{"compound": "InB4P5", "space_group": "Cm", "system": "neutral In-on-P antisite (next to 3 B), 30-atom cell", "method": "hybrid DFT (HSE06)", "density of electronic states g(E) within roughly 0.4 eV on either side of the Fermi level [states/eV per atom]": 0.078}
{"compound": "IrLa₂Ni₄Sb₃", "space_group": "P-4m2", "system": "Sn_Sb center (4-fold site), 8.33% Sn", "method": "r²SCAN+rVV10", "density of electronic states g(E) within roughly 0.4 eV on either side of the Fermi level [states/eV per atom]": 0.841}
{"compound": "Mo₂S₈TaV", "space_group": "Pmm2", "system": "W_Mo center (site 2 of 2), 1 in 4", "method": "DFT (LDA)", "density of electronic states g(E) within roughly 0.4 eV on either side of the Fermi level [states/eV per atom]": 0.526}
{"compound": "CaCuO₂", "space_group": "Cmcm", "system": "P_O center (3-fold site), 1 in 16", "method": "DFT (r2SCAN)", "density of electronic states g(E) within roughly 0.4 eV on either side of the Fermi level [states/eV per atom]": 0.237}
{"compound": "L10 AuCu", "system": "Ag_Au center, 12.5% Ag", "method": "LDA (VWN)", "density of electronic states g(E) within roughly 0.4 eV on either side of the Fermi level [states/eV per atom]": 0.292}
{"compound": "Pt2Se3Te", "space_group": "P2/m", "method": "DFT (LDA)", "density of electronic states g(E) within roughly 0.4 eV on either side of the Fermi level [states/eV per atom]": 0.328}
{"compound": "MoW₈", "space_group": "I4/mmm", "method": "DFT (r2SCAN)", "density of electronic states g(E) within roughly 0.4 eV on either side of the Fermi level [states/eV per atom]": 0.473}
{"compound": "RhSi₃Y₂", "space_group": "P6₃/mmc", "system": "Zr_Y center (next to 12 Si), 1 in 8", "method": "DFT (PBEsol)", "density of electronic states g(E) within roughly 0.4 eV on either side of the Fermi level [states/eV per atom]": 0.305}
{"compound": "Nb2B3", "space_group": "Cmcm", "system": "Ni substituting for Nb (12-fold site), 25% Ni", "method": "DFT (PBEsol)", "density of electronic states g(E) within roughly 0.4 eV on either side of the Fermi level [states/eV per atom]": 0.377}
{"compound": "B₆C₃La₂Pu", "space_group": "R-3m", "method": "SOGGA", "remark": "not the ground state", "density of electronic states g(E) within roughly 0.4 eV on either side of the Fermi level [states/eV per atom]": 0.637, "spin polarization near EF [%]": 58.82, "largest on-site spin moment [Bohr magnetons]": 4.801, "enthalpy of mixing ΔH_mix from the R-3m end members PuB₂C and LaB₂C [meV atom⁻¹]": 68.33}
{"compound": "AuZr", "space_group": "P4/nmm", "system": "In_Au center, 1 in 16", "method": "AM05", "density of electronic states g(E) within roughly 0.4 eV on either side of the Fermi level [states/eV per atom]": 0.545}
{"compound": "Hf2TiN3", "space_group": "P21/m", "method": "N12-SX", "density of electronic states g(E) within roughly 0.4 eV on either side of the Fermi level [states/eV per atom]": 0.274}